First-principles data

We ran mBEEF on MnGa2Al6 (P-62m) (uniaxially strained by +2% along [0001], zero transverse strain) (remark: doubtful) and found that its density of electronic states g(E) within roughly 0.2 eV on either side of the Fermi level is 0.327 states/eV per atom.
When MgSc4Al5 (P4/mmm) is calculated with PBEsol, the density of electronic states g(E) within roughly 0.2 eV on either side of the Fermi level is 0.573 states/eV per atom.